Q: What does vdW-DF2 give for Cd substituting for Zn (11-fold site) in Ir2AuZn4 (space group Cmmm) (1 in 16)?
A: The D(E) averaged from about 0.4 eV below to about 0.4 eV above EF is 0.301 states/eV per atom.

Q: What does HSE06+D3(BJ) give for a neutral S vacancy (site 4 of 10) in tantalum niobium molybdenum sulfide Ta₃NbMoS₁₀ (space group R3m) (periodic cell with 45 atoms)?
A: The D(E) averaged from about 0.4 eV below to about 0.4 eV above EF is 0.395 states/eV per atom.

Task: estimate the DFT-LDA result for the lanthanum zinc silicide LaZnSi (space group Cmcm).
Answer: D(E) averaged from about 0.4 eV below to about 0.4 eV above EF 0.588 states/eV per atom

Task: estimate the r²SCAN result for Mo-site Ag in intermetallic MoAl₅ (space group R-3c) (12.5% Ag-doped).
Answer: D(E) averaged from about 0.4 eV below to about 0.4 eV above EF 0.291 states/eV per atom

Task: estimate the MS-PBEl result for Al-site Tl in intermetallic Sr₂Pd₄Zn₃Al (space group P-4m2) (on 1 of 4 sublattice sites).
Answer: D(E) averaged from about 0.4 eV below to about 0.4 eV above EF 0.401 states/eV per atom

Q: What does GGA-PBEsol give for intermetallic Pt₄AuZn₃ (space group Fmmm) (remark: doubtful: it relaxed to a cell whose proportions differ from the given one's by over 8%)?
A: The D(E) averaged from about 0.4 eV below to about 0.4 eV above EF is 0.333 states/eV per atom.

Q: What does vdW-DF-C09 give for Ir substituting for Ti (12-fold site) in Ti5Se4 (space group I4/m) (1 in 15)?
A: The D(E) averaged from about 0.4 eV below to about 0.4 eV above EF is 0.788 states/eV per atom.

Task: estimate the vdW-DF2 result for In₂AlCo₃Ir₃Hf₃ (space group Imm2).
Answer: D(E) averaged from about 0.4 eV below to about 0.4 eV above EF 0.442 states/eV per atom, spin polarization near the Fermi level 32.97 % and maximum spin magnetic moment on a single atom 0.957 μB

Task: estimate the GGA-PBEsol result for Ge-site Ni in zirconium cobalt germanide Zr₄Co₇Ge₆ (space group Im-3m) (on 1 of 12 sublattice sites).
Answer: D(E) averaged from about 0.4 eV below to about 0.4 eV above EF 0.566 states/eV per atom

Task: estimate the rSCAN result for Ba4Mg4Pb3Ge (space group I4mm).
Answer: D(E) averaged from about 0.4 eV below to about 0.4 eV above EF 0.169 states/eV per atom

Task: estimate the r2SCAN+SOC result for Sr-site Na in intermetallic Sr₂Ag₄GaSn₃ (space group C222) (on 1 of 6 sublattice sites).
Answer: D(E) averaged from about 0.4 eV below to about 0.4 eV above EF 0.457 states/eV per atom

Task: estimate the r2SCAN+rVV10 result for TiMn2Al (space group P4/mmm) (remark: doubtful).
Answer: D(E) averaged from about 0.4 eV below to about 0.4 eV above EF 0.553 states/eV per atom, spin polarization near the Fermi level -32.02 % and maximum spin magnetic moment on a single atom 2.581 μB

Q: What does SG4 give for a neutral O vacancy in calcium nickel oxide CaNi₃O₄ (space group Pm-3n) (periodic cell with 32 atoms)?
A: The D(E) averaged from about 0.4 eV below to about 0.4 eV above EF is 0.491 states/eV per atom.

Task: estimate the r²SCAN result for Al-site Fe (site 1 of 7) in intermetallic Co₃Ni₄Al₇ (space group P4mm) (14.3% Fe-doped) (remark: doubtful: the cells may be in different spin or electronic states, so their differences needn't come from the stated change).
Answer: D(E) averaged from about 0.4 eV below to about 0.4 eV above EF 0.518 states/eV per atom and total spin magnetic moment of the cell 5.497 μB

Q: What does HSEsol give for Zr3TiO (space group Pm-3m)?
A: The D(E) averaged from about 0.4 eV below to about 0.4 eV above EF is 0.619 states/eV per atom.

Q: What does N12-SX give for Mg-site Ag in intermetallic BaCaMg (space group I4mm) (on 1 of 9 sublattice sites)?
A: The D(E) averaged from about 0.4 eV below to about 0.4 eV above EF is 0.875 states/eV per atom.

Q: What does r²SCAN give for intermetallic Sc₆InAl₅ (space group C2/m)?
A: The D(E) averaged from about 0.4 eV below to about 0.4 eV above EF is 0.494 states/eV per atom.

Q: What does r²SCAN give for Au-site Pd in intermetallic La₆Ir₂CoAu (space group R3) (on 1 of 4 sublattice sites)?
A: The D(E) averaged from about 0.4 eV below to about 0.4 eV above EF is 0.743 states/eV per atom.

Q: What does rMS-RPBEl give for Ge-site In (site 1 of 3) in calcium iridium nickel germanide Ca₂Ir₃NiGe₄ (space group C222) (on 1 of 12 sublattice sites)?
A: The D(E) averaged from about 0.4 eV below to about 0.4 eV above EF is 0.532 states/eV per atom.

Task: estimate the BEEF-vdW result for vanadium-site Al in vanadium gallium carbide V₂GaC (space group P6₃/mmc) (on 1 of 16 sublattice sites).
Answer: D(E) averaged from about 0.4 eV below to about 0.4 eV above EF 0.583 states/eV per atom

Task: estimate the HSE result for a neutral Zn vacancy in intermetallic CaCu₂Zn₃ (space group P6/mmm) (periodic cell with 36 atoms).
Answer: D(E) averaged from about 0.4 eV below to about 0.4 eV above EF 0.382 states/eV per atom

Q: What does optB86b-vdW give for Fe substituting for Si in fluorite-type CoSi2 (space group Fm-3m) (1 in 32)?
A: The D(E) averaged from about 0.4 eV below to about 0.4 eV above EF is 0.393 states/eV per atom, the spin polarization near the Fermi level is 2.56 %, the total spin magnetic moment of the cell is 2.202 μB and the maximum spin magnetic moment on a single atom is 1.954 μB.

Q: What does r²SCAN give for Mo-site Ta in titanium tungsten molybdenum carbide Ti₂WMoC₃ (space group P1) (on 1 of 4 sublattice sites)?
A: The D(E) averaged from about 0.4 eV below to about 0.4 eV above EF is 0.350 states/eV per atom.

Task: estimate the optPBE-vdW result for Ge substituting for C (site 4 of 6) in Zr2Ta2AlC3 (space group P3m1) (1 in 24).
Answer: D(E) averaged from about 0.4 eV below to about 0.4 eV above EF 0.362 states/eV per atom

Q: What does BEEF-vdW give for Sb substituting for Mo (site 2 of 3) in TaMo3Se6Te2 (space group P3m1) (1 in 9)?
A: The D(E) averaged from about 0.4 eV below to about 0.4 eV above EF is 0.339 states/eV per atom, the spin polarization near the Fermi level is -0.94 % and the maximum spin magnetic moment on a single atom is 0.161 μB.

Task: estimate the SG4 result for intermetallic Ag₅Cu₃ (space group Pmm2).
Answer: D(E) averaged from about 0.4 eV below to about 0.4 eV above EF 0.283 states/eV per atom

Task: estimate the MS-PBEl result for the hafnium iridium arsenide Hf₄IrAs (space group P4/mcc).
Answer: D(E) averaged from about 0.4 eV below to about 0.4 eV above EF 0.821 states/eV per atom

Q: What does DFT-LDA give for MgCu2O3 (space group Pmmn)?
A: The D(E) averaged from about 0.4 eV below to about 0.4 eV above EF is 0.362 states/eV per atom.

Task: estimate the r2SCAN+D3(BJ)-ATM result for Te-site S (site 1 of 2) in titanium telluride TiTe₂ (space group P6₃mc) (on 1 of 16 sublattice sites).
Answer: D(E) averaged from about 0.4 eV below to about 0.4 eV above EF 0.419 states/eV per atom

Q: What does r²SCAN give for neutral antisite Au on the Cu sublattice in intermetallic AuCuSn₃ (space group P-1) (periodic cell with 30 atoms)?
A: The D(E) averaged from about 0.4 eV below to about 0.4 eV above EF is 0.402 states/eV per atom.

Task: estimate the GGA-PBEsol result for intermetallic CdBi₂ (space group I4₁22) (remark: doubtful).
Answer: D(E) averaged from about 0.4 eV below to about 0.4 eV above EF 0.259 states/eV per atom

Q: What does HSE give for intermetallic Mn₂AlZn (space group P4/mmm)?
A: The D(E) averaged from about 0.4 eV below to about 0.4 eV above EF is 0.269 states/eV per atom, the spin polarization near the Fermi level is -22.06 % and the maximum spin magnetic moment on a single atom is 4.200 μB.